Calculated properties

| crystal | space group | case | method | remark | result |
|---|---|---|---|---|---|
| BN | F-43m | Na on B's site, charge +1, 3 unpaired electrons, no free-carrier scattering, 1e20 defects/cm³ | PBEsol (partly with r2SCAN force constants) + T-matrix and Boltzmann transport | the same calculation in r2SCAN missed its lab check on dopants that give free carriers; the defect's scattering is probably a little low; leaves out scattering by the defect's spin or reorientation; from a small supercell, whose images affect the defect strongly | lattice thermal conductivity κ_L at 300 K for a boundary mean free path of 20 nm 56.1 W/mK; lattice thermal conductivity κ_L at 300 K for a boundary mean free path of 100 nm 133 W/mK; lattice thermal conductivity κ_L at 300 K for a boundary mean free path of 1000 nm 224 W/mK |
| CCHCHCHCCHC on the (10-11) surface of ruthenium | - | - | r2SCAN+rVV10//rev-vdW-DF2 | the same calculation in rev-vdW-DF2 missed its lab check | E_f (vs. CH4(g), H2(g)) 5.97 eV |